First-principles data

According to transition-state theory on rev-vdW-DF2//r2SCAN+rVV10, the reaction Mo(CO)6 → Mo(CO)5* + CO* at a full inhibitor layer of trimethoxy(phenyl)silane (bound by SiPh(OMe)3 → SiC9H13O3* + ½ H2; 1.3 per nm²), less one molecule per cell, on bare tungsten(110) (10 Pa gas pressure, 1.48 nm² cell) (remark: not checked against measurements; an upper limit; with estimated vibrations) has a log10 of the net rate per site in s⁻¹ at 150 °C, for this reaction in the absence of competing ones of 4.2, a log10 of the net rate per site in s⁻¹ at 250 °C, for this reaction in the absence of competing ones of 4.2 and a log10 of the net rate per site in s⁻¹ at 350 °C, for this reaction in the absence of competing ones of 4.1.

At the transition-state theory on rev-vdW-DF2//r2SCAN+rVV10 level, the reaction Ru(EtCp)2 → C14H17Ru* + H* (by C-H scission; Ru(EtCp)2 = bis(ethylcyclopentadienyl)ruthenium) at a full inhibitor layer of butanoic acid (bound by nPrCOOH → C4H7O2* + ½ H2; 6.1 per nm²), less one molecule per cell, on bare copper(111) (10 Pa gas pressure, 1.48 nm² cell) (remark: not checked against measurements; an unconfirmed saddle; assumes that the H is carried off; the inhibitors move aside, over an unknown barrier; with estimated vibrations) shows a log10 of the net rate per site in s⁻¹ at 150 °C, for this reaction in the absence of competing ones of -22.8, a log10 of the net rate per site in s⁻¹ at 250 °C, for this reaction in the absence of competing ones of -18.6 and a log10 of the net rate per site in s⁻¹ at 350 °C, for this reaction in the absence of competing ones of -15.6.

According to transition-state theory on optB88-vdW//r2SCAN+rVV10, the reaction Ru(cymene)(chd) → Ru(cymene)* + chd* (Ru(cymene)(chd) = (1,3-cyclohexadiene)(p-cymene)ruthenium) at a full inhibitor layer of acetic acid (bound by AcOH → C2H3O2* + ½ H2; 5.6 per nm²), less one molecule per cell, on bare TiN(100) slab (10 Pa gas pressure, 1.78 nm² cell) (remark: not checked against measurements; from a constrained structure, not a true saddle; the final products' energy is unknown; with estimated vibrations) has a log10 of the net rate per site in s⁻¹ at 150 °C, for this reaction in the absence of competing ones of -50.5, a log10 of the net rate per site in s⁻¹ at 250 °C, for this reaction in the absence of competing ones of -41.3 and a log10 of the net rate per site in s⁻¹ at 350 °C, for this reaction in the absence of competing ones of -35.0.

According to transition-state theory on r2SCAN+rVV10, the reaction SiH3Cl → SiH3* + Cl* on amorphous HfO2 surface with an OH density of 6.7 nm⁻² (10 Pa gas pressure, 1.19 nm² cell) (remark: this method missed its lab check on sticking probabilities; a lower path may exist; an adduct forms first, over the path's highest saddle; one patch of a glass that a learned potential made; other bonds change too; the product can fall back, so it assumes a further step that takes 1 s) has a log10 of the net rate per site in s⁻¹ at 150 °C, for this reaction in the absence of competing ones of 3.8, a log10 of the net rate per site in s⁻¹ at 250 °C, for this reaction in the absence of competing ones of 1.2, a log10 of the net rate per site in s⁻¹ at 350 °C, for this reaction in the absence of competing ones of -1.0 and a log10 of the net rate per site in s⁻¹ at 450 °C, for this reaction in the absence of competing ones of -2.6.

At the transition-state theory on rev-vdW-DF2//r2SCAN+rVV10 level, the reaction N-H* + Ru(EtCp)2 → N-Ru(EtCp)* + EtCpH (Ru(EtCp)2 = bis(ethylcyclopentadienyl)ruthenium) at a full inhibitor layer of butanethiol (bound by BuSH + NH2* → C4H9S* + NH3; 3.4 per nm²), less one molecule per cell, on NH2/H-terminated Si(100)-(2×1) (one of each per dimer, all NH2 on the same side of the dimer row) (10 Pa gas pressure, 1.18 nm² cell) (remark: not checked against measurements; crowded by its periodic images; with estimated vibrations) shows a log10 of the net rate per site in s⁻¹ at 150 °C, for this reaction in the absence of competing ones of -30.8, a log10 of the net rate per site in s⁻¹ at 250 °C, for this reaction in the absence of competing ones of -25.5 and a log10 of the net rate per site in s⁻¹ at 350 °C, for this reaction in the absence of competing ones of -21.9.

According to transition-state theory on rev-vdW-DF2//r2SCAN+rVV10, the reaction RuCp2 → Ru(C5H5)* + C5H5* (RuCp2 = bis(cyclopentadienyl)ruthenium) on Ru(0001), with a full layer of H in fcc hollows (1.01 nm² cell, gas at 10 Pa) (remark: this method missed its lab check on sticking probabilities; another reaction may be faster; the product can fall back, so it assumes a further step that takes 1 s; the saddle covers only part of the step; the saddle may be that of another motion; with estimated vibrations) has a log10 of the net rate per site in s⁻¹ at 150 °C, for this reaction in the absence of competing ones of -18.1, a log10 of the net rate per site in s⁻¹ at 250 °C, for this reaction in the absence of competing ones of -16.1, a log10 of the net rate per site in s⁻¹ at 350 °C, for this reaction in the absence of competing ones of -15.6 and a log10 of the net rate per site in s⁻¹ at 450 °C, for this reaction in the absence of competing ones of -15.2.

At the transition-state theory on HSE06-D3(BJ)//r2SCAN+rVV10 level, the reaction O-[C10H23Si]* + MoCl5 → O-MoCl4* + [C10H23Si]Cl at a full inhibitor layer of (dimethylamino)dimethyl(octyl)silane (bound by SiMe2(nOct)(NMe2) + H* → SiC10H23* + C2H7N; 2.8 per nm²) on amorphous SiO2 surface with an OH density of 4.1 nm⁻² (10 Pa gas pressure, 1.45 nm² cell) (remark: not checked against measurements; one patch of a glass that a learned potential made; the slab has a lower form; with estimated vibrations) shows a log10 of the net rate per site in s⁻¹ at 250 °C, for this reaction in the absence of competing ones of -17.5, a log10 of the net rate per site in s⁻¹ at 400 °C, for this reaction in the absence of competing ones of -13.7 and a log10 of the net rate per site in s⁻¹ at 550 °C, for this reaction in the absence of competing ones of -11.3.

According to transition-state theory on r2SCAN+rVV10, the reaction ZnEt2 → ZnEt* + Et* (ZnEt2 = diethylzinc) on amorphous Al2O3 surface with an OH density of 7.2 nm⁻² (10 Pa gas pressure, 1.11 nm² cell) (remark: this method missed its lab check on sticking probabilities; an approximate top, which may be no true saddle; one patch of a glass that a learned potential made; other bonds change too; the product can fall back, so it assumes a further step that takes 1 s; the slab has a lower form; with estimated vibrations) has a log10 of the net rate per site in s⁻¹ at 150 °C, for this reaction in the absence of competing ones of -11.5, a log10 of the net rate per site in s⁻¹ at 250 °C, for this reaction in the absence of competing ones of -12.0, a log10 of the net rate per site in s⁻¹ at 350 °C, for this reaction in the absence of competing ones of -12.3 and a log10 of the net rate per site in s⁻¹ at 450 °C, for this reaction in the absence of competing ones of -12.5.

At the transition-state theory on r2SCAN+rVV10 level, the reaction O-H* + Ru(tmm)(CO)3 → O-Ru(CO)3(tmm·H)* (Ru(tmm)(CO)3 = tricarbonyl(trimethylenemethane)ruthenium) at a full inhibitor layer of aniline (bound by aniline + OH* → C6H6N* + H2O; 3.6 per nm²) on Co native oxide surface model: wurtzite CoO(0001), 5.7 OH/nm², all bridging (10 Pa gas pressure, 1.40 nm² cell) (remark: not checked against measurements; an upper limit; from a constrained structure, not a true saddle; the final products' energy is unknown; the true top may be higher; with estimated vibrations) shows a log10 of the net rate per site in s⁻¹ at 150 °C, for this reaction in the absence of competing ones of -27.5, a log10 of the net rate per site in s⁻¹ at 250 °C, for this reaction in the absence of competing ones of -22.4 and a log10 of the net rate per site in s⁻¹ at 350 °C, for this reaction in the absence of competing ones of -18.9.

According to transition-state theory on optB88-vdW//r2SCAN+rVV10, the reaction Mo(CO)6 → Mo(CO)5* + CO* at a full inhibitor layer of butanethiol (bound by BuSH → C4H9S* + ½ H2; 5.9 per nm²) on bare molybdenum(110) (10 Pa gas pressure, 1.54 nm² cell) (remark: not checked against measurements; a higher saddle may lie on the way; from a constrained structure, not a true saddle; other bonds change too; the inhibitors move aside, over an unknown barrier; the top is only an upper limit; the top may be a constrained point on the way into the layer; with estimated vibrations) has a log10 of the net rate per site in s⁻¹ at 150 °C, for this reaction in the absence of competing ones of -25.4, a log10 of the net rate per site in s⁻¹ at 250 °C, for this reaction in the absence of competing ones of -21.0 and a log10 of the net rate per site in s⁻¹ at 350 °C, for this reaction in the absence of competing ones of -17.9.

At the transition-state theory on optB88-vdW//r2SCAN+rVV10 level, the reaction Hf(NMe2)4 → C8H23HfN4* + H* (by C-H scission; Hf(NMe2)4 = tetrakis(dimethylamido)hafnium) on bare TiC(100) (1.21 nm² cell, gas at 10 Pa) (remark: r2SCAN+rVV10 missed its lab check on sticking probabilities; the product can fall back, so it assumes a further step that takes 1 s) shows a log10 of the net rate per site in s⁻¹ at 150 °C, for this reaction in the absence of competing ones of -6.8, a log10 of the net rate per site in s⁻¹ at 250 °C, for this reaction in the absence of competing ones of -5.3, a log10 of the net rate per site in s⁻¹ at 350 °C, for this reaction in the absence of competing ones of -4.6 and a log10 of the net rate per site in s⁻¹ at 450 °C, for this reaction in the absence of competing ones of -6.3.

At the transition-state theory on optB88-vdW//r2SCAN+rVV10 level, the reaction C6H15O3Si* + H2O → Si(nPr)(OMe)3 + OH* at a full inhibitor layer of trimethoxy(propyl)silane (bound by Si(nPr)(OMe)3 → SiC6H15O3* + ½ H2; 1.8 per nm²) on bare Pt(111) (1.67 nm² cell, gas at 10 Pa) (remark: r2SCAN+rVV10 missed its lab check on layers' densities and losses; the loss may only thin the layer) shows a log10 of the net rate per site in s⁻¹ at 150 °C, for this reaction in the absence of competing ones of -11.8, a log10 of the net rate per site in s⁻¹ at 250 °C, for this reaction in the absence of competing ones of -9.3, a log10 of the net rate per site in s⁻¹ at 350 °C, for this reaction in the absence of competing ones of -7.7 and a log10 of the net rate per site in s⁻¹ at 450 °C, for this reaction in the absence of competing ones of -6.4.